Calculated properties

* (110)-oriented Ru2WSi surface (P4/mmm, #123), 6.0-Å-thick slab: hybrid DFT (HSE06) (remark: doubtful: it includes the strain energy of another functional's geometry) E_surf 2.87 J m-2